DFT results

Q: What does PBE+D3(BJ) give for InTe (R3m) (remark: doubtful: the gap is so narrow that the bands may be inverted)?
A: The electron effective mass is 0.05 m₀.
As measured, InTe (tetragonal, I4/mcm) has an electron mass of 0.09 m_e.

Task: estimate the DFT-PBEsol result for an ordered Ga0.5Al0.5N(11-20) slab (R-3m) (5.9 Å thin film).
Answer: average nearest-neighbour interatomic distance 1.924 angstrom, film thickness t from the outermost nuclear positions 4.298 angstrom and minimum interatomic distance 1.900 angstrom